Formula & Symmetry & Theory & Result \\
\hline
Sn$_2$UNaS$_6$ & R3 & r2SCAN+rVV10 & m$_e$* in the ab plane 2.0 m0; electron effective mass along the c axis 2.5 m0 \\
InAuAgBa & R3m & r²SCAN & bulk resistivity times mean free path along the axis where the product is largest 58.2 ×10⁻¹⁶ Ω m² \\